crystal	space group	functional	remark	result
Sb5O7I	P21/c	r²SCAN+rVV10	-	effective mass of holes in the b direction 0.61 m0; mh at 2° to [100] 4.9 m0; mh* (2° from c*) 22 m0
Co8Zn	I4/mmm	DFT-r2SCAN	metallic, and in good metals electrons carry most of the heat	ratio of bulk to shear moduli (K/G) 2.20; longitudinal acoustic velocity 5.95 km s⁻¹; transverse wave speed cT 3.17 km s⁻¹; average sound velocity 3.54 km s⁻¹; Debye temperature (ΘD) 473 K; lower limit of lattice thermal conductivity 1.4 W m⁻¹ K⁻¹
Hf2ON2	P1	r²SCAN shifted to the HSE06 gap	-	refractive index at 589 nm for light polarized at 23° to a 2.55; refractive index at 589 nm in a direction 66° from the b axis 2.56; principal index of refraction at λ = 589 nm with vibration direction 23° from c 2.58
Y2ZnSi2	P4/mbm	DFT-r2SCAN	-	(ρλ)_max (worst transport axis) 34.0 ×10⁻¹⁶ Ω m²
Na3HfF7	Cm	DFT-r2SCAN	-	V/N 13.6 Å^3/atom
Ba8As3PBr4	R-3m	r²SCAN+rVV10	-	basal-plane hole effective mass 2.8 m0; c-axis hole mass mh,c 8.7 m0
NiRu2	Cmcm	DFT-r2SCAN	-	modulus of the ruthenium nuclear quadrupole coupling e²Qq/h 22.0 MHz; highest pure quadrupole resonance frequency of ruthenium 6.57 MHz
SrAu2InAl	P4/nmm	DFT-r2SCAN	-	hyperbolic bandwidth 0.00 eV; average interband dielectric loss factor ε″ over the 800–2500 nm band 42
TlAgScBr6	C2	DFT-HSE06	-	computed band gap Eg 0.71 eV
K3Ag2CeBr9	P-3m1	r²SCAN+rVV10	-	E_f -1.46 eV/atom
Ti4C2PS	P-6m2	DFT-r2SCAN	-	elastic shear modulus 141 GPa; tensile modulus 341 GPa; Poisson coefficient 0.20; density 4.62 g/cm^3; inverse volume compressibility 192 GPa; universal anisotropy factor AU 0.15
LaScMg6	P4/mmm	DFT-r2SCAN	-	ε2 at 3 eV excluding the intraband (Drude) term 10; ε2 at 5 eV excluding the intraband (Drude) term 5.4
TaZn2	P63/mmc	DFT-r2SCAN	-	single-crystal elastic constant C11 305 GPa; single-crystal elastic constant C12 92.6 GPa; single-crystal elastic constant C13 99.4 GPa; single-crystal elastic constant C33 323 GPa; single-crystal elastic constant C44 102 GPa
Mn6FeRu	Cmmm	DFT-r2SCAN	-	ε2 at 3 eV excluding the intraband (Drude) term 19; ε2 at 5 eV excluding the intraband (Drude) term 7.4
Cu8SnS8	P-4m2	DFT-r2SCAN	-	computed band gap Eg 0.00 eV
Ni2Te3O8	C2/c	r²SCAN+U	-	electron density-of-states effective mass 4.7 m0; effective density of states in the conduction band at 300 K 2.6e+20 cm^-3; energy separation to the next conduction band of the same spin 0.00 eV; hole effective mass mp* 4.6 m0; valence-band density-of-states effective mass 3.7 m0; NV (300 K) 1.8e+20 cm^-3